aqueous [CrO2(OH)2], tetrahedral, singlet / B3LYP-D4/C-PCM with no outer waters / O-H bond length of the most positive H: 0.977 Å / zero-point energy: 88.1 kJ/mol / coordination number of Cr: 4